First-principles data

An iron-on-gallium substitution adjacent to a nitrogen-site vacancy in wurtzite GaN (charge +3, spin 5/2, about C3v symmetry, nucleus: Ga with 4 N at 1.94 to 1.96 Å, 4.11 Å from the atom with the most spin, mean of 3 alike) was studied in hybrid DFT (HSE06) (remark: the isotropic part lacks core polarization), where its ⁶⁹Ga principal hyperfine coupling constant (smallest in magnitude) equals 0.10 MHz, its intermediate-magnitude principal value of the ⁶⁹Ga hyperfine tensor equals -0.67 MHz and its gallium-69 hyperfine parameter along the principal axis of strongest coupling equals -0.69 MHz.